Computed values

With HSE06 on r2SCAN geometries, we obtain for a Ga atom (neighbours O at 1.82, 1.84, 1.87 and 1.89 Å; nearest metal Ga at 3.14 Å; 4.43 Å from the defect) at an O vacancy (charge +1; the missing O was bonded to 1 In, 1 Ga and 1 Zn; nearest metals Ga at 1.6 Å, Zn at 2.4 Å, In at 3.3 Å, Zn at 3.3 Å and Zn at 3.4 Å) in low-density a-InGaZnO4 (ρ = 5.24 g/cm³) (remark: not checked against measurements; a learned potential made the glass; this method's Ga and In couplings were 30 to 70% too small in two measured radicals; the isotropic part lacks core polarization; this form is never the stable one in HSE06) an isotropic hyperfine parameter for ⁶⁹Ga of 77.3 MHz, a principal hyperfine parameter A_ii(⁶⁹Ga), smallest by absolute value of 74.0 MHz, a principal value of A(⁶⁹Ga) with the second-largest magnitude of 74.5 MHz and a principal ⁶⁹Ga hyperfine coupling constant of largest magnitude of 83.3 MHz.
With PBEsol ΔSCF on r2SCAN+rVV10 geometries, we obtain for a surface Si atom (bonded to 4 O; 4.9 Å below the surface's top heavy atom; one of 4 alike) of α-cristobalite SiO2(101) slab terminated by 2.4 Me3SiO and 2.4 OH groups per nm² of surface (remark: its lab check passed, but had no case like this; one of several forms of this termination) a binding energy E_b of the silicon 2p3/2 level with respect to the vacuum level on a scale anchored to one measured peak of 107.60 eV and a Si 2p3/2 relative binding energy (substrate line set to zero) of 0.02 eV.